Simulation summary

Compound & Space group & System & Method & Result \\
\hline
Ta2Nb4As3Bi3 & Cm, monoclinic & - & PET-OMAD-S (machine-learned potential) & compression modulus 139 GPa \\
GaP5 & Cc, monoclinic & 6 GPa & PBEsol+D3(BJ) & mean density of states in a window of roughly ±0.4 eV centred on E_F 0.245 states/eV per atom \\
Pd3Ag2 & P4/mmm, tetragonal & under biaxial strain of +2% in the (001) plane, other dimensions fixed & HSEsol & mean density of states in a window of roughly ±0.2 eV centred on E_F 0.468 states/eV per atom; strain energy 11.95 meV atom⁻¹; mean in-plane stress σ_∥ (positive = tensile) 5.830 GPa \\
SrSnTi2O6 & R3, rhombohedral & 4 GPa & DFT (r2SCAN) & hole effective mass m_h* harmonically averaged over directions 1.097 m_0 \\